Calculated properties

compound & system & functional & remark & result \\
\hline
freestanding (011)-oriented HfO$_{2}$ thin film 12 cation layers thick, cut from the ferroelectric orthorhombic Pca2_1 phase & polar c axis, OH⁻ groups added to the positive face and H⁺ ions to the negative face, 1 of each per 37 Å² surface cell & r2SCAN+rVV10 & not checked against measurements & average cation Bader charge in cation layer 1 (counted from the positive polar surface) 2.61 e; average cation Bader charge in cation layer 2 (counted from the positive polar surface) 2.64 e; average cation Bader charge in cation layer 3 (counted from the positive polar surface) 2.66 e; average cation Bader charge in cation layer 4 (counted from the positive polar surface) 2.66 e; average cation Bader charge in cation layer 5 (counted from the positive polar surface) 2.66 e; average cation Bader charge in cation layer 6 (counted from the positive polar surface) 2.66 e \\
freestanding (111)-oriented ZrO$_{2}$ thin film 5 cation layers thick, cut from the ferroelectric orthorhombic Pca2_1 phase & polar c axis, coverage of 4 HF per 46 Å² on each face & r2SCAN+rVV10 & not checked against measurements & average cation Bader charge in cation layer 1 (counted from the positive polar surface) 2.71 e; average cation Bader charge in cation layer 2 (counted from the positive polar surface) 2.69 e; average cation Bader charge in cation layer 3 (counted from the positive polar surface) 2.68 e; average cation Bader charge in cation layer 4 (counted from the positive polar surface) 2.68 e; average cation Bader charge in cation layer 5 (counted from the positive polar surface) 2.73 e \\